Rb3Tl3CaBr8 in R-3m by r²SCAN+rVV10 => electron DOS effective mass 0.63 m0, effective conduction band density of states (300 K) 1.3e+19 cm^-3, E_CB2 − E_CB1 0.32 eV, hole effective mass mh* 1.8 m0, hole DOS mass mdh 4.7 m0, effective density of states at the valence band edge at 300 K 2.5e+20 cm^-3
rhombohedral Li₈PuO₆ in R-3 by DFT (r2SCAN) => atomic volume 9.6 Å³/atom
WSeS in P-6m2 by r²SCAN shifted to the HSE06 gap+SOC => long-wavelength refractive index 3.41, ion-clamped dielectric constant 11.7, 589 nm refractive index 4.16, long-wavelength birefringence 0.711, optical anisotropy Δn (589 nm) 1.395, optical absorption edge at 1 μm⁻¹ (direct transitions only) 1.74 eV
orthorhombic CsLiY₂O₄ in Cmcm by DFT (r2SCAN) => energy separation between the two highest valence bands 0.00 eV
Zr5AgIn3 in P63/mcm by DFT (r2SCAN) (remark: metallic, and in good metals electrons carry most of the heat) => Pugh's ratio B/G 1.87, speed of sound (longitudinal) 4.81 km/s, speed of sound (transverse waves) 2.69 km/s, Debye velocity 2.99 km/s, characteristic Debye temperature Θ 318 K, κ_min 0.72 W/(m·K)
cubic GaCr₅Se₈ in F-43m by DFT (r2SCAN) => occupied Se 4p band center relative to the Fermi level -3.48 eV
trigonal KLiWBr₆ in P-31c by r²SCAN+U+rVV10 shifted to the HSE06 gap => long-wavelength refractive index 2.01, ion-clamped dielectric constant 4.03, 589 nm refractive index 2.11, long-wavelength birefringence 0.037, optical anisotropy Δn (589 nm) 0.092, optical absorption edge at 1 μm⁻¹ (direct transitions only) 1.30 eV
triclinic FeIn₂SnO₆ in P1 by r²SCAN+U => main component Vzz of the EFG tensor at Fe 17.6 ×10²¹ V/m², η of the EFG at Fe 0.08, main component Vzz of the EFG tensor at Sn 3.47 ×10²¹ V/m², η of the EFG at Sn 0.46
GdAuPb in F-43m by DFT (r2SCAN) => Pb 6s electron count per atom (filled states) 1.6, occupied Pb 6s band center relative to the Fermi level -9.02 eV, Pb 6p electron count per atom (filled states) 3.0, occupied Pb 6p band center relative to the Fermi level -2.48 eV
Ca3ZnGe3 in C2/m by DFT (r2SCAN) => spectral reflectance R(λ) at 450 nm 50 %, spectral reflectance R(λ) at 550 nm 49 %, spectral reflectance R(λ) at 633 nm 46 %, spectral reflectance R(λ) at 650 nm 45 %
monoclinic Ni₃RhB₂ in C2/m by DFT (r2SCAN) => real part ε1 of the complex permittivity for 633 nm light 0.39, imaginary part of the relative permittivity at 633 nm 19
tetragonal BaZnIn₃ in I-4m2 by DFT (r2SCAN) => spectral width of the hyperbolic regime 0.00 eV, absorptive part ε2 of the interband dielectric function averaged from 800 to 2500 nm 21
monoclinic Na₃Y₂MnS₆ in C2/m by DFT (r2SCAN) => average Bader volume per Na atom 9.3 Å³, average Bader volume per Y atom 14.2 Å³, average Bader volume per Mn atom 10.8 Å³, average Bader volume per S atom 31.6 Å³
monoclinic Na₂NiHfO₄ in P2/m by r²SCAN+U => atomic volume 11.3 Å³/atom
La6GeBi2Te3 in C2/m by r²SCAN+rVV10 => G-modulus 31.7 GPa, Young's modulus (Y) 80.2 GPa, ν 0.26, mass per unit volume 6.90 g/cm3, bulk modulus −V(∂P/∂V) 56.9 GPa, elastic anisotropy (universal index) 1.8
monoclinic Li₄PtRhO₆ in C2 by DFT (r2SCAN) => cohesive energy including spin-orbit coupling 4.35 eV atom⁻¹